Computed values

Calculations on heavily doped InAs (F-43m) with 3.12% substitution of In by Zn ([Zn] = 5.6×10²⁰ cm⁻³) (regular array of uncharged dopant atoms, r2SCAN+rVV10-optimized cell of the undoped host, spin-orbit effects omitted) with LAK on r2SCAN geometries (remark: the same calculation in HSE06 missed its lab check) yield a computed change in the band gap on doping (between the host-like band edges) of -0.007 eV.

Calculations on an O atom (bonded to 2 In and 1 Zn; 3.10 Å from the defect) at an O vacancy holding one H (charge +1; as H on metal; the missing O was bonded to 1 In, 1 Ga and 2 Zn; nearest metals Ga at 1.8 Å, Zn at 2.0 Å, In at 2.1 Å, Zn at 2.7 Å and Zn at 3.0 Å) in amorphous In-Ga-Zn-O (In:Ga:Zn = 5:1:6) with LAK on r2SCAN geometries (remark: such values missed their lab check; a learned potential made the glass) yield a quadrupole coupling C_Q of ¹⁷O of 4.42 MHz.

Calculations on an O atom (bonded to 3 Ga and 1 Zn; to 2 Ga and 1 Zn without the defect; 2.80 Å from the defect) at interstitial H (charge -1; as a hydroxyl; nearest metals Ga at 2.4 Å, Ga at 2.7 Å, In at 2.7 Å, Ga at 2.8 Å and Ga at 3.1 Å) in amorphous In-Ga-Zn-O (In:Ga:Zn = 2:1:1) with LAK on r2SCAN geometries (remark: such values missed their lab check; a learned potential made the glass; the structure isn't a minimum in HSE06; it may ionize in a larger cell; metals trap two of the electrons, and in HSE06 such forms are almost never as stable as charge +1) yield a quadrupole coupling C_Q of ¹⁷O of 3.91 MHz.

With ωB97M-V//r2SCAN+rVV10 with a CCSD(T) cluster correction, we obtain for the etch step (*Si)3SiCl + H2O(g) + H2O(g) → (*Si)3Si(OH) + HCl(g) + H2O(g) (H2O replacing Cl, with a second H2O as the proton's relay) on Si(111) with one Cl on each top Si atom (1.15 nm² surface cell) (remark: r2SCAN+rVV10 missed its lab check on barriers) an activation barrier (from the adsorbed state) of 0.99 eV, a transition-state energy (relative to the separated reactants) of 0.54 eV, a reverse barrier (from the adsorbed products) of 0.99 eV and an overall barrier (largest rise from any state to a later one, desorption included) of 1.08 eV.

With r2SCAN-D4//ωB97X-D3(BJ), we obtain for the gas-phase ion-pair formation e⁻ + TeMeBr → TeBr⁻ + CH3⁺ + e⁻ (remark: not checked against measurements) a thermochemical threshold energy at 0 K of 9.89 eV.

With transition-state theory on ωB97M-V, we obtain for the gas-phase reaction Ti(vinyl)Cl3 → TiHCl3 + C2H2 (remark: not checked against measurements; the saddle lies below the separated products) a log10 of the high-pressure rate constant in s⁻¹ (200 °C) of -6.7, a log10 of the high-pressure rate constant in s⁻¹ (300 °C) of -3.2 and a log10 of the high-pressure rate constant in s⁻¹ (400 °C) of -0.7.

Calculations on interstitial O in amorphous In-Ga oxide (In:Ga = 2:1) (at a site where it rests at charge 0 as a peroxide ion, with O bonded to In at 2.26 Å, In at 2.35 Å, and O bonded to Ga at 1.93 Å, In at 2.21 Å, In at 2.40 Å, Fermi level at the conduction band minimum, against ½O2) with HISS (remark: a learned potential made the glass; not checked against measurements, and a related check on crystals missed; one site in one model) yield a formation energy (charge 0) of 1.28 eV.

With rev-vdW-DF2, we obtain for an ordered monolayer of the thiol C11H24OS (R-SH → RS* + ½ H2, R = 11-hydroxyundecyl) on unmodified copper (111) (3.64 molecules/nm², 1 per cell) (remark: this kind of calculation missed its lab check; without the metal adatoms that real thiolates bind; such tilts were far too large) a tilt of the tails from the surface normal of 54 degrees.